| Formula | Symmetry | Method | Formation energy [eV per atom] |
|---|---|---|---|
| In2Ga3AlAs6 | P3m1 | SevenNet-l3i5 (machine-learned potential) | -0.3 |
| HfTiN2 | P4/mmm | WC | -1.8 |
| In2B5P7 | R3m | PET-OMAD-S (machine-learned potential) | -0.1 |
| RuCoIr2Si8 | P2/m | PET-OMat-S (machine-learned potential) | -0.4 |
| Al3PAsSb | Cm | DFT (PBE) | -0.4 |
| Mo3ReSe8 | Pmm2 | rVV10 | -0.5 |
| LiRuN | P63mc | TPSS | 0.0 |
| YGaAlN3 | P3m1 | PET-OMAD-S+D3(BJ) (machine-learned potential) | -1.1 |